First-principles data

Crystal, Symmetry, System, Theory, Remark, Result
SrMoF₆ (110) surface, "Fm-3m, #225", 9.2 Å thick layer, r2SCAN meta-GGA, -, electron affinity 4.7 eV
MgHfIr₂ (110) surface, "P4/mmm, #123", 11.4 Å thick layer, optB86b-vdW, doubtful: it includes the strain energy of another functional's geometry, surface energy 2.3 J/m2
SrAu₄CuGa₂, "R-3m, #166", -, r2SCAN+SOC, -, density of states within about 0.4 eV of the Fermi level 0.329 states/eV per atom
MgLa₂VO₆ (11-20) surface, "R-3, #148", 8.3 Å thick layer, HSE06 hybrid DFT, -, magnetic moment 0.1 μB/atom